compound; method; remark; segregation energy referenced to the solute's lowest-energy site in bulk Ru (negative values favor segregation) [eV]
Al diffusing along the (112̄4)[11̄00] STGB of hcp Ru; DFT-r2SCAN; this method missed its lab check; -0.51